Ba2AcZr3AsO8 (Pmma, orthorhombic) / G0W0@r2SCAN (with r2SCAN's spin-orbit coupling added) / calculated least direct gap by G0W0 with spin-orbit coupling 2.05 eV / calculated excess of the least direct gap over the band gap by G0W0 with spin-orbit coupling 0.00 eV